Simulation summary

We ran r2SCAN-D4/SMD//B3LYP-D4 on Si–O bond cleavage in the silicon oxynitride cluster model Si(NHSiH3)2(OH)-OSiH3 by F⁻ in aqueous solution (1 M etchant, 3 more waters treated explicitly, associative channel) (remark: this method missed its lab check) and found that its maximum Gibbs energy rise from the reactants or any minimum to a later transition state at 25 °C is 57.6 kJ mol⁻¹ and its decadic logarithm of the Eyring–Polanyi rate per bond in s⁻¹ at 25 °C with etchant at 1 mol dm⁻³ is 2.7.
When H3PO4-induced splitting of Si(OSiH3)2Cl-OSiH3 (SiO2 model cluster) at its Si–O bond under aqueous conditions (1 M etchant, 3 more waters treated explicitly, associative channel) is calculated with B3LYP-D4/C-PCM (remark: this method missed its lab check), the free energy difference at 25 °C between the two points that fix the ωB97M-V barrier (upper minus lower) is 77.1 kJ mol⁻¹.
When the asymmetric 33.6° grain boundary (-2 -13 5)/(-3 -3 2) (Σ33) in bcc Mo is calculated with DFT-r2SCAN, the largest Voronoi-vertex distance to the nearest nucleus is 2.09 Å.
When the gas-phase oxidative addition Pt(acac)2 + H2O → PtH(acac)2(OH) (acac: acetylacetonate) is calculated with ωB97X-D3(BJ) (remark: a species has a lower, rearranged form), the Hirshfeld partial charge on Pt in the reaction product is 0.61 e.